Calculated properties

## LiAg7 (space group Fm-3m)
GFN1-xTB (tight binding) results
remark: without LO-TO splitting
top zone-centre optical mode: 210 cm-1

## 4H-carborundum (space group P6_3mc), at p = 4 GPa
WC results
calculated Eg (direct): 3.284 eV
experiment: SiC (3C, F-43m) at ambient pressure: smallest direct gap = 6.0 eV (298 K)